Relaxed structures from a DFT study of these cases:
- N on Si's site with added H near the interface of SiO2 on Si0.75Ge0.25(001) strained to Si
- N on Si's site near the interface of SiO2 on Si0.75Ge0.25(001) strained to Si

They can include metastable forms and reference structures, such as a clean host or a free molecule. Learned potentials proposed many of the starting structures, and made any amorphous part.

A periodic cell (Ge20H7NO69Si112), relaxed in r2SCAN:
209
Lattice="10.8886 0 0 0 10.8886 0 0.5327 0.1803 30.2467" pbc="T T T"
O 2.789 8.224 0.168
O 8.304 2.736 0.26
Si 1.632 7.127 0.611
Si 3.909 9.347 0.646
Si 1.256 1.313 0.726
Si 4.383 4.143 0.653
Si 7.227 1.594 0.78
Si 9.418 3.807 0.848
Si 7.417 7.423 0.774
Si 9.113 9.147 0.765
Si 2.789 5.445 1.868
Si 2.796 0.07 1.983
Si 8.297 5.566 1.967
Si 0.06 8.231 1.973
Si 5.545 8.238 1.972
Si 5.662 2.804 2.07
Si 8.267 10.893 2.129
Si 10.903 2.632 2.2
Si 4.188 1.436 3.329
Si 1.471 4.1 3.336
Si 4.157 6.816 3.297
Si 1.416 9.59 3.347
Si 6.974 4.209 3.401
Si 9.672 6.835 3.393
Si 6.828 9.581 3.431
Si 9.574 1.336 3.568
Si 2.849 2.788 4.719
Si 2.784 8.207 4.675
Si 8.273 8.212 4.737
Ge 5.476 0.059 4.792
Si 8.282 2.856 4.814
Ge 0.108 5.439 4.788
Ge 5.516 5.494 4.766
Ge 10.967 10.842 4.867
Ge 6.898 1.474 6.15
Si 4.093 9.535 6.112
Ge 1.478 1.429 6.152
Si 4.16 4.121 6.156
Ge 1.452 6.87 6.199
Ge 6.916 6.888 6.191
Si 9.56 9.508 6.234
Si 9.629 4.154 6.264
Si 5.519 2.794 7.54
Si 5.492 8.278 7.501
Si 2.813 10.907 7.522
Si 8.203 10.931 7.525
Si 10.979 2.743 7.578
Si 2.846 5.479 7.556
Si 8.287 5.556 7.66
Si 10.901 8.181 7.653
Si 6.84 9.596 8.843
Si 9.607 1.341 8.906
Si 4.142 1.428 8.851
Si 1.493 4.087 8.891
Si 6.956 4.072 8.899
Si 4.22 6.864 8.89
Si 1.489 9.519 8.889
Si 9.597 6.878 9.193
H 7.994 8.464 9.948
Ge 5.483 10.947 10.208
Si 8.306 2.723 10.298
Si 2.859 2.755 10.263
Ge 11.025 5.386 10.331
Ge 5.642 5.492 10.256
Si 2.864 8.193 10.278
Ge 10.922 10.761 10.282
N 8.686 7.847 10.557
Si 9.575 9.172 11.568
Ge 1.528 1.297 11.656
Ge 6.902 1.353 11.674
Si 9.702 3.991 11.721
Si 4.282 4.062 11.673
Ge 1.588 6.744 11.696
Ge 7.186 6.818 11.664
Si 4.21 9.561 11.652
Si 5.672 8.238 12.916
Si 8.237 10.666 12.869
Si 10.993 8.023 13.025
Si 11.08 2.643 13.052
Si 5.576 2.741 13.136
Si 2.982 5.382 13.074
Si 8.425 5.374 13.118
Si 2.893 10.865 13.116
Si 9.638 1.15 14.159
Si 4.381 6.844 14.309
Si 1.467 9.389 14.301
Si 1.599 4.01 14.402
Si 6.921 9.494 14.427
Si 4.21 1.394 14.541
Si 7.009 4.087 14.482
Si 9.703 6.751 14.53
Si 8.417 2.554 15.607
Si 2.882 8.101 15.642
Si 10.932 10.688 15.573
Ge 11.137 5.355 15.826
Ge 5.826 5.7 15.838
Si 8.304 8.178 15.805
Si 3.061 2.936 15.947
Ge 5.608 10.891 15.884
O 1.082 0.861 16.27
Si 10.088 3.545 16.925
Si 7.337 1.133 17.12
Si 4.25 4.571 17.076
Si 1.866 6.54 17.101
Si 3.988 9.571 17.057
Si 9.449 9.72 17.089
Si 0.831 1.964 17.43
O 2.341 2.578 17.437
Ge 6.974 7.152 17.511
O 3.074 5.577 17.649
O 8.401 10.876 17.633
H 3.032 10.485 17.742
H 9.567 3.901 18.256
O 5.069 3.967 18.347
O 6.867 2.014 18.411
O 1.149 7.219 18.398
O 10.017 8.942 18.419
Si 5.358 8.547 18.6
O 0.338 1.174 18.755
Si 6.372 3.391 19.101
O 7.593 4.465 19.172
O 9.646 6.389 19.188
Si 10.68 7.654 19.157
Si 8.061 6.017 19.393
O 5.941 9.849 19.439
O 4.756 7.527 19.746
Si 10.952 1.225 20.346
O 5.896 3.072 20.595
O 11.092 8.125 20.649
O 9.363 1.178 20.719
O 0.712 2.598 20.867
Si 5.656 10.404 20.942
O 4.66 0.783 21.015
O 7.795 6.339 20.978
O 0.731 10.768 20.97
O 3.296 2.991 21.203
Si 4.574 7.664 21.357
Si 4.742 2.342 21.452
O 7.061 10.891 21.547
O 1.609 4.967 21.627
Si 10.958 9.427 21.603
O 3.051 7.27 21.724
Si 8.617 0.243 21.829
Si 1.818 3.348 21.769
O 4.956 9.19 21.768
O 9.372 9.699 21.831
O 5.537 6.659 22.165
Si 7.037 6.119 22.404
Si 2.34 6.076 22.554
O 7.009 4.559 22.86
O 5.22 2.542 22.987
O 0.786 9.156 23.015
O 8.753 0.939 23.273
O 1.571 2.805 23.268
O 3.484 5.255 23.352
O 7.694 6.982 23.607
O 1.34 6.69 23.659
Si 6.218 3.511 23.824
H 2.006 3.222 24.02
Si 0.659 8.056 24.189
O 10.012 7.739 24.491
Si 8.102 1.209 24.721
O 7.225 2.568 24.659
O 5.355 4.371 24.892
Si 3.933 5.129 24.89
Si 8.57 7.232 24.947
O 7.187 10.816 25.153
O 1.35 8.609 25.522
O 2.759 4.221 25.555
O 4.056 6.588 25.562
O 9.331 1.449 25.742
O 8.697 5.828 25.761
O 7.951 8.386 25.913
O 5.431 8.852 25.957
H 2.794 10.609 26.091
Si 6.876 9.578 26.163
O 0.75 2.724 26.384
Si 4.537 7.682 26.658
Si 2.122 9.442 26.673
Si 10.151 2.258 26.869
Si 2.026 3.596 26.853
O 9.34 3.625 27.217
Si 8.951 5.204 27.235
O 3.237 8.415 27.292
O 3.097 2.643 27.595
O 5.266 4.184 27.666
O 6.91 10.213 27.661
O 1.614 4.816 27.82
O 5.398 6.863 27.77
O 1.064 9.959 27.789
O 10.164 6.049 27.931
O 5.356 1.478 27.989
O 10.348 1.216 28.1
O 7.588 5.374 28.082
Si 4.549 2.85 28.27
Si 6.005 5.472 28.347
Si 6.138 0.261 28.736
Si 0.563 5.558 28.796
Si 11.01 10.795 28.807
O 9.888 9.797 29.432
O 1.36 6.764 29.521
O 5.084 10.223 29.549
H 7.661 7.376 29.585
O 7.204 0.962 29.722
O 4.399 3.151 29.856
O 10.9 4.482 29.86
H 2.311 2.463 30.007
O 5.739 5.4 29.951
O 0.963 0.376 30.099

A periodic cell (Ge20H7NO69Si112, charge -2), relaxed in r2SCAN:
209
Lattice="10.8886 0 0 0 10.8886 0 0.5327 0.1803 30.2467" pbc="T T T"
O 2.819 8.232 0.155
O 8.328 2.745 0.253
Si 1.663 7.137 0.618
Si 3.938 9.356 0.65
Si 1.294 1.334 0.725
Si 4.414 4.145 0.66
Si 7.253 1.603 0.789
Si 7.467 7.436 0.763
Si 9.155 9.158 0.771
Si 9.437 3.817 0.858
Si 2.823 5.449 1.865
Si 2.831 0.086 1.983
Si 8.326 5.578 1.974
Si 0.096 8.242 1.978
Si 5.597 8.25 1.954
Si 8.303 0.016 2.13
Si 5.696 2.815 2.084
Si 0.043 2.641 2.196
Si 4.227 1.44 3.348
Si 1.504 4.103 3.337
Si 4.229 6.818 3.265
Si 1.453 9.604 3.344
Si 7.01 4.218 3.417
Si 9.707 6.845 3.4
Si 6.868 9.591 3.434
Si 9.607 1.351 3.573
Si 2.881 8.229 4.612
Si 2.884 2.796 4.732
Si 8.305 8.219 4.745
Ge 5.534 0.075 4.815
Si 8.323 2.867 4.833
Ge 0.152 5.45 4.789
Ge 5.554 5.506 4.784
Ge 0.11 10.856 4.87
Ge 1.601 6.871 6.105
Si 4.146 9.535 6.112
Ge 1.511 1.436 6.166
Ge 6.964 1.476 6.195
Si 4.207 4.114 6.177
Ge 6.954 6.9 6.216
Si 9.605 9.507 6.238
Si 9.658 4.181 6.28
Si 0.206 8.189 7.503
Si 5.501 8.265 7.53
Si 2.878 10.925 7.523
Si 10.994 2.748 7.583
Si 5.586 2.821 7.58
Si 2.887 5.476 7.564
Si 8.228 10.891 7.579
Si 8.355 5.606 7.695
Si 4.183 1.448 8.876
Si 9.631 1.351 8.929
Si 1.513 4.085 8.901
Si 4.242 6.841 8.935
Si 1.535 9.557 8.877
Si 6.822 9.565 8.898
Si 6.971 4.156 8.955
Si 9.852 6.962 9.041
H 8.354 8.59 9.697
N 9.301 8.248 10.051
Ge 5.457 10.919 10.248
Si 8.3 2.737 10.299
Si 2.892 2.783 10.276
Ge 11.025 5.372 10.322
Si 2.861 8.195 10.276
Ge 11.034 10.864 10.306
Ge 5.659 5.541 10.385
Si 9.704 9.222 11.442
Ge 6.898 1.343 11.674
Ge 1.556 1.381 11.673
Si 9.626 4.048 11.739
Si 4.281 4.072 11.682
Ge 1.578 6.732 11.697
Ge 7.146 7.027 11.666
Si 4.168 9.538 11.703
Si 8.23 10.588 12.785
Si 11.012 2.665 13.042
Si 10.951 8.004 13
Si 5.52 8.134 12.996
Si 5.551 2.723 13.141
Si 2.947 5.362 13.095
Si 8.251 5.412 13.084
Si 2.845 10.868 13.129
Si 9.578 1.114 14.117
Si 1.405 9.369 14.3
Si 1.54 4 14.405
Si 4.245 6.844 14.408
Si 6.859 9.455 14.371
Si 4.183 1.375 14.545
Si 6.988 4.055 14.49
Si 9.629 6.715 14.48
Si 8.367 2.496 15.602
Si 10.866 10.675 15.551
Si 2.761 8.099 15.724
Ge 11.072 5.354 15.82
Ge 5.768 5.666 15.838
Si 8.259 8.163 15.767
Si 3.016 2.921 15.933
Ge 5.589 10.861 15.872
O 1.028 0.82 16.279
Si 10.033 3.518 16.899
Si 7.309 1.086 17.128
Si 4.198 4.546 17.08
Si 1.794 6.508 17.143
Si 3.947 9.57 17.07
Si 9.399 9.683 17.072
Si 0.782 1.952 17.405
O 2.295 2.552 17.43
Ge 6.924 7.139 17.481
O 3.021 5.546 17.668
O 8.355 10.82 17.677
H 3.053 10.512 17.803
H 9.515 3.85 18.242
O 6.833 1.979 18.425
O 4.995 3.914 18.366
O 10.001 8.9 18.399
O 1.107 7.123 18.496
Si 5.33 8.531 18.589
O 11.195 1.182 18.759
Si 6.32 3.358 19.089
O 7.525 4.449 19.179
O 9.58 6.359 19.209
Si 10.621 7.613 19.167
Si 7.985 6.008 19.366
O 5.916 9.824 19.462
O 4.744 7.512 19.762
Si 10.912 1.214 20.334
O 5.862 3.044 20.602
O 9.322 1.166 20.714
O 11.003 8.102 20.672
O 0.668 2.571 20.907
O 4.621 0.758 21.044
O 7.729 6.334 20.966
Si 5.624 10.383 20.951
O 0.682 10.75 20.961
O 3.261 2.965 21.236
Si 4.55 7.651 21.361
Si 4.714 2.321 21.46
O 1.577 4.947 21.634
Si 10.91 9.416 21.601
O 7.021 10.884 21.576
O 3.021 7.259 21.725
Si 8.578 0.248 21.833
Si 1.781 3.327 21.786
O 4.927 9.174 21.792
O 9.335 9.706 21.878
O 5.497 6.65 22.203
Si 7.004 6.111 22.396
Si 2.31 6.064 22.546
O 6.991 4.55 22.859
O 5.2 2.529 22.999
O 0.774 9.154 23.003
O 8.725 0.975 23.266
O 1.537 2.811 23.299
O 3.454 5.247 23.351
O 7.679 6.968 23.603
O 1.31 6.678 23.654
Si 6.199 3.506 23.822
H 1.988 3.238 24.034
Si 0.645 8.055 24.174
O 9.995 7.757 24.478
Si 8.097 1.226 24.723
O 7.202 2.574 24.678
O 5.34 4.378 24.885
Si 3.923 5.14 24.883
Si 8.56 7.23 24.934
O 7.201 10.82 25.158
O 4.061 6.605 25.541
O 1.346 8.6 25.507
O 2.756 4.239 25.563
O 9.338 1.474 25.728
O 8.715 5.83 25.749
O 7.94 8.379 25.906
O 5.431 8.869 25.963
H 2.805 10.592 26.047
Si 6.883 9.583 26.168
O 0.765 2.731 26.395
Si 2.123 9.441 26.65
Si 4.541 7.688 26.651
Si 10.16 2.269 26.868
Si 2.042 3.603 26.867
O 9.351 3.637 27.209
Si 8.972 5.218 27.23
O 3.234 8.414 27.276
O 3.125 2.651 27.589
O 5.293 4.188 27.652
O 6.933 10.218 27.662
O 1.635 4.822 27.833
O 5.402 6.862 27.754
O 1.069 9.982 27.751
O 10.193 6.06 27.912
O 5.382 1.481 27.969
O 10.347 1.22 28.088
O 7.605 5.396 28.065
Si 4.58 2.854 28.266
Si 6.022 5.479 28.343
Si 6.16 0.271 28.741
Si 0.581 5.573 28.805
Si 11.036 10.811 28.799
O 9.93 9.81 29.43
O 1.38 6.78 29.517
O 5.099 10.233 29.537
H 7.717 7.392 29.569
O 7.223 0.981 29.716
O 4.445 3.151 29.847
O 10.901 4.495 29.849
O 5.762 5.404 29.94
H 2.343 2.5 30.016
O 1.026 0.407 30.052

A periodic cell (Ge20H7NO69Si112), relaxed in r2SCAN:
209
Lattice="10.8886 0 0 0 10.8886 0 0.5327 0.1803 30.2467" pbc="T T T"
O 2.784 8.165 0.158
O 8.301 2.671 0.251
Si 4.378 4.085 0.646
Si 1.627 7.069 0.602
Si 3.908 9.284 0.634
Si 1.253 1.242 0.733
Si 7.224 1.528 0.767
Si 9.415 3.743 0.838
Si 7.411 7.332 0.78
Si 9.105 9.065 0.753
Si 2.775 5.38 1.849
Si 8.285 5.472 1.984
Si 0.06 8.165 1.973
Si 5.534 8.162 1.961
Si 2.8 10.885 1.985
Si 5.651 2.723 2.055
Si 8.257 10.811 2.105
Si 10.898 2.575 2.19
Si 4.187 1.364 3.336
Si 1.467 4.038 3.326
Si 4.137 6.737 3.281
Si 6.967 4.077 3.419
Si 9.662 6.766 3.378
Si 1.435 9.515 3.353
Si 6.816 9.509 3.413
Si 9.579 1.239 3.531
Si 2.84 2.721 4.713
Ge 5.478 5.385 4.723
Si 2.788 8.122 4.698
Si 8.259 8.146 4.714
Si 8.264 2.671 4.827
Ge 0.092 5.37 4.765
Ge 0.102 10.794 4.846
Ge 5.471 10.859 4.798
Ge 6.883 6.776 6.107
Si 4.103 9.463 6.142
Ge 6.899 1.288 6.244
Ge 1.494 1.368 6.169
Si 4.147 4.034 6.161
Si 9.629 4.009 6.182
Ge 1.415 6.801 6.197
Si 9.586 9.45 6.18
Si 5.506 2.688 7.543
Si 2.801 5.406 7.533
Si 8.236 5.374 7.485
Si 5.49 8.126 7.493
Si 2.81 10.831 7.547
Si 10.976 2.692 7.573
Si 10.851 8.132 7.627
Si 8.276 10.737 7.637
Si 4.205 1.296 8.887
Si 9.613 1.321 8.934
Si 6.911 4.023 8.868
Si 1.429 4.093 8.909
Si 4.145 6.792 8.878
Si 9.259 6.894 8.942
Si 7.019 9.152 8.949
Si 1.426 9.489 8.905
N 7.855 7.739 9.68
Ge 5.547 5.414 10.223
Ge 10.866 5.527 10.243
Ge 5.644 10.777 10.24
Si 8.294 2.738 10.284
Si 2.893 2.751 10.255
Si 2.841 8.197 10.266
Ge 11.036 10.901 10.326
H 8.917 8.75 11.035
Ge 7.057 6.931 11.351
Ge 1.569 1.415 11.689
Ge 6.907 1.395 11.691
Si 4.234 4.08 11.677
Si 9.67 4.073 11.68
Ge 1.491 6.811 11.661
Si 4.168 9.588 11.658
Si 9.754 9.628 11.857
Si 5.678 8.296 12.856
Si 11.078 2.773 13.043
Si 2.938 5.466 13.032
Si 8.387 5.562 12.955
Si 5.571 2.81 13.134
Si 11.052 8.164 13.089
Si 8.281 10.934 13.067
Si 2.91 10.953 13.125
Si 9.664 1.389 14.303
Si 4.377 6.927 14.264
Si 1.599 4.105 14.4
Si 7.023 4.24 14.405
Si 1.525 9.493 14.361
Si 6.923 9.562 14.401
Si 9.68 6.854 14.472
Si 4.225 1.467 14.556
Si 10.958 10.806 15.597
Si 8.414 2.783 15.691
Si 2.94 8.198 15.661
Ge 11.125 5.463 15.789
Ge 5.805 5.781 15.796
Si 8.302 8.259 15.792
Si 3.053 3.011 15.948
Ge 5.623 10.952 15.879
O 1.121 0.94 16.331
Si 10.123 3.695 16.997
Si 7.332 1.24 17.104
Si 4.243 4.654 17.053
Si 1.868 6.637 17.066
Si 4.032 9.646 17.099
Si 9.45 9.813 17.074
Si 0.842 2.066 17.463
O 2.35 2.688 17.458
Ge 6.977 7.203 17.483
O 8.418 0.106 17.596
O 3.06 5.656 17.621
H 3.06 10.551 17.774
O 5.067 4.06 18.324
O 6.816 2.056 18.421
H 9.729 4.081 18.363
O 1.132 7.304 18.36
O 9.998 9.027 18.41
Si 5.398 8.593 18.618
O 11.217 1.266 18.776
Si 6.351 3.456 19.088
O 7.597 4.503 19.141
Si 10.668 7.731 19.131
O 9.632 6.471 19.175
Si 8.054 6.059 19.37
O 6.011 9.872 19.469
O 4.797 7.564 19.76
Si 10.928 1.286 20.363
O 5.858 3.159 20.583
O 11.103 8.185 20.622
O 9.339 1.224 20.733
O 0.672 2.659 20.899
Si 5.665 10.448 20.95
O 4.668 0.828 20.967
O 7.782 6.348 20.96
O 0.71 10.826 20.982
O 3.268 3.006 21.207
Si 4.728 2.382 21.431
Si 4.596 7.706 21.368
O 1.613 5.009 21.63
Si 10.944 9.47 21.59
O 7.044 10.953 21.601
O 3.075 7.297 21.726
Si 8.61 0.273 21.84
Si 1.801 3.389 21.784
O 4.948 9.242 21.772
O 9.352 9.722 21.8
O 5.559 6.716 22.197
Si 7.05 6.134 22.399
Si 2.358 6.107 22.556
O 7 4.576 22.863
O 5.216 2.555 22.967
O 0.757 9.185 23.007
O 8.785 0.929 23.3
O 1.553 2.851 23.284
O 3.491 5.266 23.352
O 7.757 6.979 23.587
O 1.367 6.73 23.662
Si 6.215 3.512 23.814
H 2.001 3.258 24.034
Si 0.677 8.091 24.189
O 10.049 7.744 24.546
O 7.219 2.555 24.642
Si 8.089 1.192 24.727
O 5.348 4.355 24.895
Si 3.924 5.11 24.892
Si 8.596 7.221 24.949
O 7.165 10.796 25.14
O 2.747 4.189 25.541
O 1.4 8.672 25.493
O 4.033 6.556 25.586
O 9.295 1.415 25.779
O 8.705 5.809 25.756
O 7.948 8.367 25.903
O 5.424 8.812 25.951
Si 6.865 9.55 26.146
H 2.843 10.634 26.175
O 0.738 2.677 26.381
Si 4.53 7.653 26.67
Si 2.147 9.452 26.693
Si 2.013 3.558 26.839
Si 10.141 2.222 26.885
O 9.343 3.6 27.223
Si 8.945 5.177 27.229
O 3.239 8.397 27.308
O 3.086 2.608 27.581
O 6.899 10.176 27.647
O 5.254 4.145 27.662
O 1.594 4.776 27.805
O 5.387 6.829 27.783
O 1.062 9.932 27.799
O 10.15 6.022 27.938
O 5.339 1.434 27.983
O 10.344 1.183 28.12
O 7.576 5.337 28.065
Si 4.536 2.809 28.259
Si 5.995 5.432 28.343
Si 6.124 0.215 28.724
Si 0.55 5.516 28.789
Si 10.994 10.748 28.817
O 9.877 9.732 29.423
O 1.351 6.718 29.511
O 5.078 10.172 29.541
H 7.659 7.282 29.592
O 7.198 0.91 29.703
O 4.384 3.102 29.846
O 10.889 4.436 29.853
O 5.739 5.343 29.95
H 2.316 2.368 29.995
O 0.931 0.31 30.128

A periodic cell (Ge20H7NO69Si112), relaxed in r2SCAN:
209
Lattice="10.8886 0 0 0 10.8886 0 0.5327 0.1803 30.2467" pbc="T T T"
O 2.867 8.21 0.172
O 8.373 2.727 0.267
Si 1.711 7.116 0.624
Si 3.991 9.331 0.647
Si 1.347 1.306 0.727
Si 4.47 4.138 0.665
Si 7.301 1.583 0.792
Si 9.489 3.801 0.846
Si 7.528 7.426 0.783
Si 9.226 9.151 0.804
Si 2.878 5.441 1.88
Si 2.893 0.057 1.985
Si 8.378 5.558 1.971
Si 0.181 8.228 2.022
Si 5.643 8.227 1.966
Si 5.744 2.788 2.091
Si 8.357 10.896 2.147
Si 0.103 2.637 2.183
Si 1.556 4.09 3.338
Si 4.277 6.798 3.3
Si 4.275 1.406 3.357
Si 7.063 4.197 3.411
Si 9.749 6.827 3.394
Si 1.591 9.571 3.397
Si 6.912 9.576 3.432
Si 9.683 1.345 3.563
Si 2.932 2.772 4.725
Si 3.014 8.205 4.748
Si 8.343 8.202 4.733
Ge 5.583 0.034 4.833
Si 8.395 2.863 4.816
Ge 0.193 5.441 4.774
Ge 5.593 5.457 4.786
Ge 0.214 10.859 4.836
Ge 7.001 1.49 6.144
Ge 1.594 6.855 6.131
Ge 1.596 1.409 6.179
Si 4.237 4.073 6.185
Ge 7.004 6.848 6.193
Si 9.694 9.51 6.155
Si 9.726 4.163 6.271
Si 4.349 9.495 6.296
Si 8.427 0.107 7.439
Si 2.872 5.432 7.532
Si 0.188 8.204 7.512
Si 0.18 2.748 7.566
Si 5.608 2.754 7.579
Si 2.944 10.881 7.552
Si 8.366 5.559 7.658
Si 5.724 8.105 7.764
H 7.47 10.17 8.241
Si 4.336 1.276 8.912
Si 9.681 1.411 8.914
Si 1.534 4.079 8.907
Si 6.969 4.119 8.926
Si 4.174 6.771 8.927
Si 1.544 9.541 8.875
Si 9.655 7.098 8.998
Si 7.052 8.605 9.804
N 8.84 8.44 9.888
Si 2.908 2.657 10.256
Si 8.29 2.74 10.29
Ge 5.47 5.344 10.311
Ge 10.968 5.468 10.252
Si 2.846 8.182 10.287
Ge 5.673 10.686 10.341
Ge 11.012 10.857 10.254
Si 9.549 9.307 11.312
Ge 6.707 6.94 11.614
Ge 1.48 1.378 11.664
Ge 6.89 1.38 11.7
Si 4.162 3.982 11.718
Si 9.605 4.116 11.671
Ge 1.52 6.758 11.684
Si 4.089 9.574 11.732
Si 8.206 10.656 12.821
Si 10.853 8.073 12.897
Si 10.964 2.723 13.008
Si 8.234 5.542 12.963
Si 2.869 5.372 13.081
Si 5.375 8.198 13.08
Si 2.774 10.922 13.137
Si 5.503 2.731 13.155
Si 9.562 1.178 14.118
Si 1.323 9.409 14.248
Si 1.484 4.021 14.4
Si 6.931 4.165 14.407
Si 4.166 6.815 14.44
Si 9.578 6.803 14.434
Si 6.827 9.487 14.372
Si 4.132 1.398 14.563
Si 8.313 2.589 15.535
Si 10.836 10.726 15.548
Si 2.688 8.137 15.68
Ge 11.002 5.391 15.775
Si 8.213 8.206 15.772
Si 2.965 2.956 15.941
Ge 5.73 5.694 15.858
Ge 5.532 10.873 15.868
O 1.008 0.859 16.274
Si 9.979 3.559 16.871
Si 7.241 1.162 17.074
Si 4.145 4.579 17.094
Si 1.726 6.554 17.101
Si 3.889 9.579 17.06
Si 9.354 9.749 17.061
Si 0.731 1.986 17.407
O 2.236 2.609 17.429
Ge 6.887 7.178 17.484
O 2.956 5.598 17.617
O 8.319 10.921 17.601
H 2.989 10.542 17.753
H 9.437 3.905 18.198
O 6.759 2.054 18.353
O 4.921 3.976 18.395
O 1.039 7.199 18.426
O 9.928 8.963 18.388
Si 5.28 8.557 18.597
O 11.13 1.221 18.744
Si 6.264 3.407 19.088
O 7.474 4.493 19.143
Si 10.569 7.671 19.147
O 9.539 6.407 19.163
Si 7.956 6.038 19.37
O 5.863 9.863 19.435
O 4.731 7.52 19.758
Si 10.892 1.245 20.338
O 5.848 3.054 20.594
O 10.982 8.14 20.638
O 9.307 1.198 20.723
O 0.673 2.599 20.881
Si 5.608 10.405 20.948
O 0.671 10.775 20.935
O 4.606 0.777 21.047
O 7.726 6.347 20.964
O 3.258 2.989 21.246
Si 4.547 7.659 21.368
Si 4.705 2.337 21.475
O 7.017 10.896 21.544
O 1.572 4.965 21.645
Si 10.905 9.443 21.592
O 3.021 7.264 21.724
Si 8.568 0.267 21.838
Si 1.773 3.345 21.79
O 4.927 9.185 21.779
O 9.331 9.729 21.87
O 5.505 6.663 22.199
Si 7.009 6.117 22.406
Si 2.313 6.074 22.56
O 6.995 4.553 22.852
O 5.213 2.537 23.003
O 0.783 9.166 22.978
O 8.711 0.981 23.272
O 1.513 2.811 23.291
O 3.461 5.257 23.358
O 7.698 6.967 23.605
O 1.323 6.7 23.666
Si 6.212 3.513 23.83
H 1.966 3.219 24.037
Si 0.659 8.084 24.169
O 10.008 7.789 24.473
Si 8.101 1.232 24.739
O 7.211 2.583 24.692
O 5.356 4.389 24.889
Si 3.933 5.14 24.888
Si 8.584 7.236 24.934
O 7.207 10.824 25.172
O 1.365 8.646 25.491
O 2.776 4.219 25.564
O 4.07 6.597 25.562
O 9.349 1.477 25.742
O 8.759 5.837 25.75
O 7.952 8.373 25.91
O 5.443 8.867 25.986
H 2.845 10.611 26.082
Si 6.899 9.578 26.173
O 0.789 2.717 26.424
Si 4.55 7.684 26.667
Si 2.147 9.455 26.652
Si 10.176 2.265 26.881
Si 2.071 3.593 26.874
O 9.377 3.641 27.227
Si 9.003 5.224 27.23
O 3.238 8.41 27.286
O 3.157 2.651 27.611
O 5.334 4.183 27.672
O 6.971 10.208 27.672
O 1.676 4.824 27.835
O 5.407 6.862 27.782
O 1.09 9.982 27.762
O 10.223 6.061 27.929
O 5.419 1.477 27.999
O 10.355 1.214 28.11
O 7.637 5.419 28.067
Si 4.616 2.852 28.276
Si 6.055 5.484 28.348
Si 6.201 0.259 28.745
Si 0.617 5.568 28.8
Si 11.061 10.809 28.805
O 1.41 6.765 29.545
O 9.975 9.798 29.469
O 5.148 10.214 29.549
H 7.788 7.393 29.588
O 7.265 0.951 29.739
O 10.95 4.48 29.849
O 4.485 3.15 29.866
H 2.429 2.463 30.031
O 5.817 5.4 29.958
O 1.05 0.4 30.07
